DFT results

r2SCAN+rVV10 predicts that GdFeN6H12 (R-3) has an atomic volume of 8.0 Å^3/atom.

r2SCAN+rVV10 gives KVMoO6 (Cm) a compression modulus of 56 GPa.

DFT (r2SCAN) gives SnGdCaLi (F-43m) a compression modulus of 43 GPa.

r2SCAN fit to orders, Monte Carlo gives Cr2MgTe4 (Fd-3m) a Curie temperature from energy mapping of 178 K.

DFT (r2SCAN) predicts that Sc2TiZnN (P4/mmm) has a formation energy per atom of -1.03 eV per atom.

r2SCAN+U gives VTlBr3 (P63/mmc) an atomic volume of 29.5 Å^3/atom.

DFT (r2SCAN) gives CsH (cesium hydride) (Fd-3m) a crystal density of 3.52 g/cm3, a decomposition energy (negative if stable) of 437 meV per atom and a cohesive energy of 1.33 eV per atom. Experimentally, CsH (B1, Fm-3m) has a density of 3.4 g/cm³. Experimentally, CsH (Fm-3m) has a cohesive energy of 82 kcal/mol (atomization energy per formula unit).

r2SCAN+U+rVV10 gives MnI2 (manganese(II) iodide) (Pnnm) a crystal density of 5.10 g/cm3 and a decomposition energy (negative if stable) of 57 meV per atom. As measured, MnI2 (CdI2 type, P-3m1) has a density of 5.04 g/cm³ (from neutron lattice constants).

PBEsol against the same mixture predicts that La3Ba2As4 (R-3m) (compare: mixture) has a PBEsol decomposition energy ΔE_decomp (compound minus competing-phase mixture) of 32 meV per atom.

DFT (r2SCAN) predicts that Be7Os8Ni8Ta6 (Fm-3m) has a formation energy per atom of -0.28 eV per atom.

DFT (r2SCAN) gives Cs2NaCoAs2 (C2/m) a magnetization M of 0.00 μB/atom.

r2SCAN+rVV10 predicts that Mn2LiCsAs2 (Pmmn) has a crystal density of 4.77 g/cm3, a decomposition energy (negative if stable) of 104 meV per atom and a cohesive energy of 3.16 eV per atom.

hybrid DFT (HSE06) predicts that WVNaO6 (Cm) has a calculated band-gap energy of 4.49 eV.

r2SCAN+rVV10 gives ZnBeF4 (zinc tetrafluoroberyllate) (I41/a) a calculated band-gap energy of 6.18 eV.

DFT (PBE) predicts that Ir2LaSi2 (P4/nmm) has a crystal density of 10.81 g/cm3, a decomposition energy (negative if stable) of 14 meV per atom, a cohesive energy of 6.63 eV per atom and a N(E_F) of 0.59 per eV per atom.

DFT (r2SCAN) predicts that Th3P4 (thorium(IV) phosphide) (I-43d) has a magnetization M of 0.00 μB/atom.

r2SCAN+U gives NiMn2O4 (Imma) a magnetization M of 0.86 μB/atom. When NiMn2O4 (Fd-3m) is measured, the saturation moment per atom is 0.0943 μB (cation distribution parameter y = 0.80).

r2SCAN+U gives Fe4Cs13O17 (P1) a formation energy per atom of -1.46 eV per atom.

r2SCAN+rVV10 predicts that Tl2Cu2HfTe4 (Ibam) has a magnetization M of 0.00 μB/atom.

DFT (PBE) predicts that InLaCs2F6 (Fm-3m) has a formation energy per atom of -3.03 eV per atom.

DFT (r2SCAN) predicts that Be5NiN3 (P-6m2) has a magnetization M of 0.02 μB/atom.

DFT (r2SCAN) predicts that AlRh3Fe8 (Pm) has a crystal density of 8.60 g/cm3, a cohesive energy of 5.04 eV per atom and a N(E_F) of 0.428 per eV per atom.

DFT (r2SCAN) predicts that Zn3Ba2 (Fdd2) has an atomic volume of 29.2 Å^3/atom.

r2SCAN+rVV10 predicts that LiN3 (lithium azide) (C2/m) has a formation energy per atom of -0.21 eV per atom. Experimentally, it has a formation enthalpy of 10.8 kJ/mol (298 K).